First-principles data

r2SCAN predicts that trigonal Zn2Tl3KF8 in P-3m1 has a me* in the ab plane of 0.69 m_e and an effective mass of electrons along the crystallographic c axis of 0.52 m_e.
r2SCAN+U predicts that orthorhombic MnCaO3 in Cmcm has an electron effective mass along [100] of 0.36 m_e, an effective mass of electrons along the crystallographic c axis of 1.5 m_e and an electron effective mass me* along the b direction of 1.6 m_e.
r2SCAN+rVV10 predicts that Na3TiCl7 in Cm has an effective electron mass at 17° to the [10−1] direction of 6.9 m_e, an electron effective mass me* along the b direction of 7.4 m_e and an effective electron mass at 3° to the [101] direction of 9.8 m_e.
r2SCAN predicts that tetragonal Ni2TiMgSb2 in I-42d has a me* in the ab plane of 0.75 m_e and an effective mass of electrons along the crystallographic c axis of 8.3 m_e.
r2SCAN gives monoclinic ZrLaBaN3 in P2_1/m an electron effective mass at 22° from the a axis of 0.60 m_e, an effective electron mass at 4° to the [101] direction of 1.1 m_e and an electron effective mass me* along the b direction of 1.5 m_e.
r2SCAN gives Ag2ZrSeS2 in C2/m an electron effective mass me* along the b direction of 0.92 m_e, an effective electron mass at 9° to the [101] direction of 2.2 m_e and an effective electron mass at 29° to the c direction of 8.7 m_e.
r2SCAN+rVV10 predicts that rhombohedral CeRbTeSe in R3m has a me* in the ab plane of 13 m_e.
r2SCAN+rVV10 gives monoclinic YSb3S6 in P2_1/m an electron effective mass me* along the b direction of 0.35 m_e, an effective electron mass at 7° to the c direction of 0.55 m_e and an effective electron mass at 7° to the a* axis of 2.7 m_e.
r2SCAN gives orthorhombic ZnBaO2 in Pnma an electron effective mass along [100] of 0.41 m_e, an electron effective mass me* along the b direction of 0.47 m_e and an effective mass of electrons along the crystallographic c axis of 0.47 m_e.
r2SCAN+U gives triclinic MgMn6P6O24 in P1 an effective electron mass m*e (∥ [111]) of 3.3 m_e.
r2SCAN gives Ca2N2At in C2/c an electron effective mass me* along the b direction of 0.62 m_e, an effective electron mass at 18° to the c direction of 2.5 m_e and an effective electron mass at 18° to the a* axis of 14 m_e.
r2SCAN gives monoclinic GaLi4SbO6 in C2 an effective electron mass at 8° to the c direction of 0.62 m_e and an effective mass of electrons in the plane perpendicular to that direction of 0.50 m_e.
r2SCAN+rVV10 gives monoclinic C10H14Cl4 in P2_1 an electron effective mass along [100] of 2.1 m_e, an electron effective mass me* along the b direction of 6.0 m_e and an electron effective mass perpendicular to the ab plane of 22 m_e.
r2SCAN+rVV10 gives monoclinic Ag2BaGeSe3S in Cm an electron effective mass me* along the b direction of 0.16 m_e, an effective electron mass at 3° to the ab-plane normal of 0.17 m_e and an electron effective mass at 3° from the a axis of 0.28 m_e.
r2SCAN predicts that monoclinic Sr2SiO4 in P2_1/m has an electron effective mass me* along the b direction of 0.42 m_e, an effective electron mass at 4° to the a* axis of 0.49 m_e and an effective electron mass at 4° to the c direction of 0.53 m_e.
r2SCAN+rVV10 predicts that monoclinic CdTl2K2Cl6 in C2/m has an effective electron mass at 7° to the [101] direction of 0.45 m_e, an electron effective mass me* along the b direction of 0.46 m_e and an effective electron mass at 9° to the [10−1] direction of 1.3 m_e.